Calculated properties

We ran RPA, on RPBE's structures on the (111) surface of HfTiIr6 (Fm-3m) (sites: 2) and found that its adsorption energy of CO in the RPA is -1.89 eV. When the (01-12) surface of LuYCl6 (R-3) (sites: 1) is calculated with the study of adsorption in the RPA (on RPBE's orbitals and r2SCAN's structures), the adsorption energy of CO in the RPA is -0.52 eV. When a hexagonal P3 Ti2(0001) slab (P6₃/mmc) (sites: 1) is calculated with RPA, on RPBE's structures, the adsorption energy of CO in the RPA is 0.10 eV. When the (001) surface of YBi2CuO4Br2 (I-4m2) (sites: 1) is calculated with RPA, on RPBE's structures, the adsorption energy of CO in the RPA is -0.66 eV.